Calculated properties

compound & symmetry & functional & result \\
\hline
KEuGeSe₄ & P2₁/m, No. 11 & r²SCAN+rVV10 & band centre from the Fermi level (filled shells, Ge 4s) -9.91 eV; electrons per atom (filled shells, Ge 4p) 2.3; electrons per atom (filled shells, Se 4p) 4.6; band centre from the Fermi level (filled shells, Se 4p) -2.41 eV \\
HfNb₂AlC₂ & P6₃/mmc, No. 194 & r2SCAN & band centre from the Fermi level (filled shells, C 2p) -4.03 eV \\